Relaxed structures from a DFT study of the reaction In(CH3)3(g) → In(CH3)2* + CH3* (dissociative adsorption) at the two atoms of one dimer (bare As and bare As) on clean AlAs(001)-c(4×4)β; the dimer is the middle one of its block

They can include metastable forms, forms that only their symmetry keeps from distorting, and reference structures, such as a clean host or a free molecule. Many lattices were held, and may come from another functional. Learned potentials proposed many of the starting structures, and made any amorphous part.

A slab (24 Al, 38 As, 3 C, 21 H and 1 In atoms), relaxed in r2SCAN+rVV10 with the first 28 atoms held:
87
Lattice="11.331 0 0 0 11.331 0 0 0 27.5" pbc="T T F"
H 0.594 0.594 6
H 6.259 0.594 6
H 2.239 2.239 6
H 7.904 2.239 6
H 5.072 5.072 6
H 10.737 5.072 6
H 0.594 6.259 6
H 6.259 6.259 6
H 2.239 7.904 6
H 7.904 7.904 6
H 5.072 10.737 6
H 10.737 10.737 6
As 1.416 1.416 6.994
As 7.082 1.416 6.994
As 4.249 4.249 6.994
As 9.915 4.249 6.994
As 1.416 7.082 6.994
As 7.082 7.082 6.994
As 4.249 9.915 6.994
As 9.915 9.915 6.994
Al 2.833 0 8.41
Al 8.498 0 8.41
Al 0 2.833 8.41
Al 5.665 2.833 8.41
Al 2.833 5.665 8.41
Al 8.498 5.665 8.41
Al 0 8.498 8.41
Al 5.665 8.498 8.41
As 9.911 1.427 9.826
As 4.229 1.475 9.827
As 1.478 4.227 9.825
As 7.107 4.216 9.822
As 4.215 7.108 9.823
As 9.92 7.128 9.821
As 1.427 9.911 9.827
As 7.126 9.921 9.822
Al 5.697 0.056 11.193
Al 5.618 5.619 11.193
Al 0.06 5.7 11.186
Al 0.038 0.038 11.265
Al 2.888 2.886 11.324
Al 8.556 2.865 11.253
Al 2.865 8.558 11.255
Al 8.632 8.634 11.253
As 7.112 7.118 12.409
As 10.038 4.245 12.581
As 4.236 10.04 12.593
As 7.116 1.449 12.67
As 1.453 1.453 12.678
As 1.45 7.116 12.668
As 4.275 4.275 12.815
As 9.999 10.001 12.81
Al 8.537 5.71 13.742
Al 5.709 8.541 13.749
Al 2.868 0.055 14.144
Al 0.054 2.88 14.126
Al 8.631 0.235 14.181
Al 5.625 2.689 14.184
Al 2.691 5.628 14.185
Al 0.232 8.629 14.175
As 7.195 4.399 15.28
As 9.856 7.054 15.272
As 4.401 7.193 15.286
As 7.055 9.857 15.28
As 4.208 1.39 15.706
As 10.046 1.551 15.682
As 1.388 4.21 15.699
As 1.536 10.035 15.698
As 6.204 6.195 16.708
As 8.015 8.011 16.652
As 8.956 3.46 16.788
As 10.791 5.298 16.785
As 3.46 8.953 16.791
As 5.296 10.792 16.79
H 9.862 10.916 18.143
H 8.181 0.161 18.209
C 8.969 10.978 18.768
H 5.623 8.37 18.993
In 8.307 9.008 19.429
H 9.214 0.257 19.643
H 10.717 7.653 19.625
H 9.387 6.496 19.847
C 6.182 8.709 19.871
C 9.738 7.503 20.085
H 5.733 9.649 20.201
H 6.055 7.957 20.652
H 9.855 7.568 21.171

A slab (24 Al, 38 As, 3 C, 21 H and 1 In atoms), relaxed in r2SCAN+rVV10 with the first 28 atoms held:
87
Lattice="11.331 0 0 0 11.331 0 0 0 27.5" pbc="T T F"
H 0.594 0.594 6
H 6.259 0.594 6
H 2.239 2.239 6
H 7.904 2.239 6
H 5.072 5.072 6
H 10.737 5.072 6
H 0.594 6.259 6
H 6.259 6.259 6
H 2.239 7.904 6
H 7.904 7.904 6
H 5.072 10.737 6
H 10.737 10.737 6
As 1.416 1.416 6.994
As 7.082 1.416 6.994
As 4.249 4.249 6.994
As 9.915 4.249 6.994
As 1.416 7.082 6.994
As 7.082 7.082 6.994
As 4.249 9.915 6.994
As 9.915 9.915 6.994
Al 2.833 0 8.41
Al 8.498 0 8.41
Al 0 2.833 8.41
Al 5.665 2.833 8.41
Al 2.833 5.665 8.41
Al 8.498 5.665 8.41
Al 0 8.498 8.41
Al 5.665 8.498 8.41
As 9.907 1.436 9.814
As 4.233 1.476 9.832
As 1.473 4.244 9.829
As 7.098 4.233 9.831
As 4.208 7.114 9.823
As 9.926 7.121 9.836
As 1.43 9.908 9.828
As 7.137 9.892 9.809
Al 0.031 0.043 11.235
Al 5.704 0.019 11.162
Al 8.572 2.884 11.245
Al 5.612 5.645 11.215
Al 0.065 5.706 11.222
Al 2.926 2.944 11.314
Al 2.856 8.552 11.265
Al 8.598 8.586 11.27
As 7.092 7.101 12.495
As 7.131 1.416 12.586
As 1.449 1.499 12.601
As 10.009 4.284 12.61
As 4.263 10.003 12.593
As 1.475 7.116 12.725
As 9.992 9.983 12.768
As 4.3 4.309 12.854
Al 8.395 5.575 13.87
Al 5.69 8.52 13.857
Al 2.916 0.149 14.006
Al 8.59 0.18 14.102
Al 5.789 2.741 14.14
Al 0.126 2.956 14.071
Al 0.099 8.548 14.168
Al 2.761 5.68 14.281
As 9.715 7.061 15.31
As 7.037 9.936 15.301
As 7.098 4.326 15.443
As 10.05 1.56 15.51
As 1.519 10.099 15.479
As 4.207 1.495 15.555
As 4.391 7.333 15.562
As 1.372 4.26 15.727
As 8.944 3.404 16.743
As 5.247 10.978 16.731
As 10.721 5.297 16.786
As 8.109 8.294 16.819
As 3.367 9.193 16.809
As 6.154 6.785 17.31
In 0.227 0.275 17.407
H 2.3 2.097 17.712
C 1.57 1.662 18.39
H 10.566 9.209 18.366
H 5.712 9.081 18.626
C 10.397 10.25 18.646
H 9.328 10.463 18.588
H 0.974 2.464 18.834
C 5.672 8.009 18.82
H 2.084 1.123 19.192
H 4.682 7.733 19.189
H 6.418 7.762 19.582
H 10.727 10.393 19.679

A slab (24 Al, 38 As, 3 C, 21 H and 1 In atoms), relaxed in r2SCAN+rVV10 with the first 28 atoms held:
87
Lattice="11.331 0 0 0 11.331 0 0 0 27.5" pbc="T T F"
H 0.594 0.594 6
H 6.259 0.594 6
H 2.239 2.239 6
H 7.904 2.239 6
H 5.072 5.072 6
H 10.737 5.072 6
H 0.594 6.259 6
H 6.259 6.259 6
H 2.239 7.904 6
H 7.904 7.904 6
H 5.072 10.737 6
H 10.737 10.737 6
As 1.416 1.416 6.994
As 7.082 1.416 6.994
As 4.249 4.249 6.994
As 9.915 4.249 6.994
As 1.416 7.082 6.994
As 7.082 7.082 6.994
As 4.249 9.915 6.994
As 9.915 9.915 6.994
Al 2.833 0 8.41
Al 8.498 0 8.41
Al 0 2.833 8.41
Al 5.665 2.833 8.41
Al 2.833 5.665 8.41
Al 8.498 5.665 8.41
Al 0 8.498 8.41
Al 5.665 8.498 8.41
As 9.906 1.428 9.818
As 4.242 1.48 9.825
As 1.481 4.241 9.825
As 7.107 4.221 9.83
As 4.222 7.106 9.83
As 9.901 7.128 9.824
As 1.429 9.905 9.818
As 7.13 9.9 9.823
Al 0.024 0.023 11.235
Al 5.712 0.049 11.178
Al 5.635 5.633 11.221
Al 0.05 5.709 11.18
Al 2.95 2.949 11.311
Al 8.563 2.863 11.252
Al 2.864 8.562 11.251
Al 8.572 8.57 11.286
As 7.081 7.079 12.544
As 1.478 1.477 12.561
As 10.04 4.25 12.578
As 4.253 10.038 12.575
As 7.128 1.436 12.655
As 1.436 7.128 12.655
As 9.97 9.969 12.774
As 4.316 4.315 12.873
Al 8.515 5.594 13.858
Al 5.596 8.513 13.856
Al 2.923 0.171 14.024
Al 0.172 2.917 14.03
Al 8.554 0.117 14.156
Al 5.739 2.724 14.214
Al 2.725 5.738 14.213
Al 0.118 8.554 14.156
As 9.845 7 15.344
As 6.999 9.845 15.343
As 10.157 1.465 15.472
As 7.391 4.16 15.496
As 4.16 7.39 15.493
As 1.472 10.158 15.466
As 4.189 1.474 15.647
As 1.474 4.19 15.647
As 6.352 6.352 16.256
As 9.206 3.253 16.839
As 10.891 5.207 16.792
As 8.128 8.129 16.804
As 3.254 9.204 16.836
As 5.207 10.89 16.791
In 0.239 0.231 17.435
H 2.164 2.197 17.797
H 5.109 5.114 18.062
C 5.881 5.884 18.108
H 10.512 9.181 18.336
H 9.249 10.429 18.412
C 1.571 1.586 18.473
H 6.765 5.502 18.618
H 5.502 6.77 18.618
C 10.307 10.224 18.587
H 2.233 0.99 19.107
H 0.965 2.231 19.116
H 10.523 10.378 19.647

A slab (24 Al, 38 As, 3 C, 21 H and 1 In atoms), relaxed in r2SCAN+rVV10 with the first 28 atoms held:
87
Lattice="11.331 0 0 0 11.331 0 0 0 27.5" pbc="T T F"
H 0.594 0.594 6
H 6.259 0.594 6
H 2.239 2.239 6
H 7.904 2.239 6
H 5.072 5.072 6
H 10.737 5.072 6
H 0.594 6.259 6
H 6.259 6.259 6
H 2.239 7.904 6
H 7.904 7.904 6
H 5.072 10.737 6
H 10.737 10.737 6
As 1.416 1.416 6.994
As 7.082 1.416 6.994
As 4.249 4.249 6.994
As 9.915 4.249 6.994
As 1.416 7.082 6.994
As 7.082 7.082 6.994
As 4.249 9.915 6.994
As 9.915 9.915 6.994
Al 2.833 0 8.41
Al 8.498 0 8.41
Al 0 2.833 8.41
Al 5.665 2.833 8.41
Al 2.833 5.665 8.41
Al 8.498 5.665 8.41
Al 0 8.498 8.41
Al 5.665 8.498 8.41
As 9.909 1.439 9.824
As 4.235 1.465 9.833
As 1.465 4.235 9.833
As 7.104 4.226 9.816
As 4.225 7.104 9.816
As 9.914 7.125 9.819
As 1.438 9.91 9.824
As 7.125 9.914 9.819
Al 0.028 0.029 11.244
Al 5.71 0.045 11.203
Al 8.563 2.896 11.246
Al 5.619 5.619 11.201
Al 0.044 5.709 11.204
Al 2.894 8.564 11.245
Al 2.895 2.897 11.312
Al 8.62 8.621 11.255
As 7.107 7.106 12.436
As 7.147 1.459 12.63
As 9.993 4.287 12.631
As 1.458 7.147 12.63
As 4.288 9.993 12.628
As 1.449 1.45 12.654
As 4.274 4.276 12.822
As 9.996 9.997 12.784
Al 8.492 5.741 13.856
Al 5.74 8.491 13.854
Al 2.914 0.085 14.085
Al 5.646 2.656 14.146
Al 0.083 2.912 14.09
Al 2.655 5.648 14.145
Al 8.543 0.131 14.16
Al 0.13 8.543 14.16
As 7.131 4.339 15.328
As 4.34 7.13 15.328
As 9.848 7.113 15.331
As 7.108 9.851 15.327
As 9.989 1.563 15.586
As 1.568 9.988 15.579
As 4.221 1.381 15.671
As 1.379 4.226 15.671
As 8.976 8.984 16.617
As 8.952 3.459 16.815
As 10.779 5.296 16.772
As 5.984 5.982 16.84
As 3.46 8.952 16.814
As 5.294 10.781 16.771
H 4.139 4.151 17.024
In 0.289 0.277 17.495
H 2.256 2.283 17.61
C 4.738 4.733 17.723
C 1.695 1.71 18.341
H 5.337 4.059 18.34
H 4.081 5.327 18.363
H 2.385 1.144 18.975
H 1.116 2.389 18.975
H 10.758 9.427 18.986
H 9.509 10.681 19.048
C 10.585 10.502 19.057
H 11.002 10.871 19.999

A slab (24 Al, 38 As, 3 C, 21 H and 1 In atoms), relaxed in r2SCAN+rVV10 with the first 28 atoms held:
87
Lattice="11.331 0 0 0 11.331 0 0 0 27.5" pbc="T T F"
H 0.594 0.594 6
H 6.259 0.594 6
H 2.239 2.239 6
H 7.904 2.239 6
H 5.072 5.072 6
H 10.737 5.072 6
H 0.594 6.259 6
H 6.259 6.259 6
H 2.239 7.904 6
H 7.904 7.904 6
H 5.072 10.737 6
H 10.737 10.737 6
As 1.416 1.416 6.994
As 7.082 1.416 6.994
As 4.249 4.249 6.994
As 9.915 4.249 6.994
As 1.416 7.082 6.994
As 7.082 7.082 6.994
As 4.249 9.915 6.994
As 9.915 9.915 6.994
Al 2.833 0 8.41
Al 8.498 0 8.41
Al 0 2.833 8.41
Al 5.665 2.833 8.41
Al 2.833 5.665 8.41
Al 8.498 5.665 8.41
Al 0 8.498 8.41
Al 5.665 8.498 8.41
As 9.91 1.427 9.826
As 4.227 1.477 9.826
As 1.477 4.228 9.826
As 7.108 4.215 9.821
As 4.215 7.108 9.821
As 9.921 7.127 9.822
As 1.426 9.911 9.825
As 7.126 9.923 9.822
Al 5.7 0.061 11.19
Al 5.617 5.617 11.189
Al 0.061 5.701 11.189
Al 8.635 8.637 11.25
Al 0.04 0.041 11.263
Al 2.887 2.887 11.324
Al 8.558 2.867 11.252
Al 2.867 8.559 11.251
As 7.115 7.116 12.398
As 10.041 4.241 12.584
As 4.237 10.043 12.585
As 1.454 1.454 12.681
As 7.116 1.456 12.668
As 1.455 7.118 12.667
As 4.276 4.275 12.813
As 10.002 10.005 12.806
Al 8.537 5.711 13.734
Al 5.708 8.538 13.733
Al 2.876 0.057 14.14
Al 0.056 2.879 14.135
Al 8.636 0.244 14.172
Al 5.626 2.695 14.187
Al 2.696 5.627 14.183
Al 0.242 8.64 14.17
As 9.861 7.064 15.247
As 7.057 9.863 15.249
As 7.195 4.409 15.28
As 4.408 7.194 15.278
As 4.214 1.389 15.708
As 10.044 1.549 15.69
As 1.39 4.217 15.703
As 1.544 10.044 15.694
As 8.031 8.035 16.628
As 6.216 6.217 16.707
As 8.959 3.473 16.783
As 10.787 5.314 16.77
As 3.466 8.952 16.783
As 5.304 10.78 16.775
H 8.351 0.031 17.753
H 11.275 8.421 17.853
C 8.458 11.195 18.829
C 11.063 8.508 18.922
H 9.26 0.52 19.18
In 8.987 9.114 19.244
H 7.523 0.141 19.32
H 0.401 9.276 19.323
H 11.283 7.553 19.403
H 6.565 8.092 20.104
H 7.784 6.799 20.181
C 7.6 7.86 20.366
H 7.725 8.043 21.437

A slab (24 Al, 38 As, 3 C, 21 H and 1 In atoms), relaxed in r2SCAN+rVV10 with the first 28 atoms held:
87
Lattice="11.331 0 0 0 11.331 0 0 0 27.5" pbc="T T F"
H 0.594 0.594 6
H 6.259 0.594 6
H 2.239 2.239 6
H 7.904 2.239 6
H 5.072 5.072 6
H 10.737 5.072 6
H 0.594 6.259 6
H 6.259 6.259 6
H 2.239 7.904 6
H 7.904 7.904 6
H 5.072 10.737 6
H 10.737 10.737 6
As 1.416 1.416 6.994
As 7.082 1.416 6.994
As 4.249 4.249 6.994
As 9.915 4.249 6.994
As 1.416 7.082 6.994
As 7.082 7.082 6.994
As 4.249 9.915 6.994
As 9.915 9.915 6.994
Al 2.833 0 8.41
Al 8.498 0 8.41
Al 0 2.833 8.41
Al 5.665 2.833 8.41
Al 2.833 5.665 8.41
Al 8.498 5.665 8.41
Al 0 8.498 8.41
Al 5.665 8.498 8.41
As 9.911 1.426 9.825
As 4.229 1.476 9.826
As 1.477 4.227 9.826
As 7.109 4.215 9.822
As 4.216 7.107 9.821
As 9.922 7.126 9.823
As 1.427 9.911 9.826
As 7.127 9.921 9.822
Al 5.7 0.059 11.19
Al 5.617 5.616 11.19
Al 0.06 5.698 11.19
Al 0.038 0.038 11.264
Al 2.887 2.885 11.324
Al 8.558 2.864 11.253
Al 2.867 8.557 11.253
Al 8.634 8.633 11.251
As 7.114 7.114 12.403
As 10.042 4.236 12.585
As 4.241 10.039 12.586
As 1.453 1.452 12.68
As 7.117 1.452 12.67
As 1.455 7.115 12.668
As 4.276 4.273 12.813
As 10 10.001 12.808
Al 8.536 5.704 13.735
Al 5.71 8.536 13.741
Al 2.875 0.053 14.135
Al 0.055 2.873 14.139
Al 8.633 0.237 14.177
Al 5.625 2.69 14.186
Al 2.695 5.623 14.184
Al 0.238 8.633 14.171
As 7.195 4.402 15.283
As 9.861 7.053 15.251
As 4.407 7.19 15.283
As 7.058 9.857 15.264
As 4.211 1.386 15.705
As 10.044 1.54 15.695
As 1.39 4.211 15.704
As 1.542 10.041 15.688
As 8.032 8.021 16.637
As 6.214 6.207 16.711
As 8.957 3.464 16.786
As 10.787 5.303 16.776
As 3.459 8.95 16.785
As 5.297 10.78 16.78
H 0.007 8.358 17.769
H 8.471 11.298 17.862
C 11.188 8.521 18.84
C 8.441 11.056 18.929
H 0.492 9.362 19.132
In 9.096 8.998 19.263
H 7.431 11.23 19.304
H 9.133 0.407 19.433
H 0.174 7.624 19.376
H 8.132 6.56 20.148
H 6.813 7.75 20.218
C 7.878 7.593 20.4
H 8.063 7.734 21.469

A slab (24 Al, 38 As, 3 C, 21 H and 1 In atoms), relaxed in r2SCAN+rVV10 with the first 28 atoms held:
87
Lattice="11.331 0 0 0 11.331 0 0 0 27.5" pbc="T T F"
H 0.594 0.594 6
H 6.259 0.594 6
H 2.239 2.239 6
H 7.904 2.239 6
H 5.072 5.072 6
H 10.737 5.072 6
H 0.594 6.259 6
H 6.259 6.259 6
H 2.239 7.904 6
H 7.904 7.904 6
H 5.072 10.737 6
H 10.737 10.737 6
As 1.416 1.416 6.994
As 7.082 1.416 6.994
As 4.249 4.249 6.994
As 9.915 4.249 6.994
As 1.416 7.082 6.994
As 7.082 7.082 6.994
As 4.249 9.915 6.994
As 9.915 9.915 6.994
Al 2.833 0 8.41
Al 8.498 0 8.41
Al 0 2.833 8.41
Al 5.665 2.833 8.41
Al 2.833 5.665 8.41
Al 8.498 5.665 8.41
Al 0 8.498 8.41
Al 5.665 8.498 8.41
As 9.914 1.436 9.827
As 4.234 1.458 9.83
As 1.468 4.228 9.832
As 7.102 4.226 9.812
As 4.222 7.111 9.821
As 9.907 7.134 9.815
As 1.439 9.911 9.829
As 7.132 9.906 9.817
Al 5.689 0.01 11.191
Al 8.56 2.892 11.24
Al 5.624 5.624 11.197
Al 0.023 5.698 11.182
Al 0.038 0.035 11.255
Al 2.898 2.884 11.312
Al 2.892 8.57 11.261
Al 8.632 8.632 11.268
As 7.113 7.119 12.427
As 7.135 1.421 12.592
As 9.977 4.293 12.622
As 1.436 7.126 12.604
As 1.451 1.456 12.67
As 4.284 9.992 12.671
As 4.282 4.269 12.804
As 10.01 10.008 12.815
Al 8.496 5.763 13.856
Al 5.743 8.463 13.876
Al 2.834 0.033 14.128
Al 5.724 2.7 14.101
Al 0.029 2.892 14.091
Al 2.669 5.659 14.115
Al 8.623 0.263 14.153
Al 0.26 8.616 14.151
As 7.144 4.347 15.313
As 4.357 7.05 15.32
As 9.894 7.146 15.305
As 7.15 9.87 15.303
As 4.306 1.36 15.615
As 1.383 4.23 15.61
As 10.044 1.567 15.667
As 1.568 10.005 15.705
As 10.83 5.324 16.744
As 8.986 3.495 16.769
As 3.503 8.904 16.766
As 5.342 10.743 16.775
As 5.643 5.562 16.852
As 8.322 8.306 16.855
H 10.148 10.168 16.955
In 4.347 3.285 17.738
C 9.576 9.587 17.677
H 6.804 1.957 17.96
H 10.257 9.012 18.309
H 8.982 10.261 18.299
H 1.776 2.771 18.508
C 6.116 2.399 18.684
H 2.092 4.503 18.734
C 2.505 3.502 18.861
H 6.655 3.158 19.257
H 5.775 1.616 19.366
H 2.724 3.325 19.917
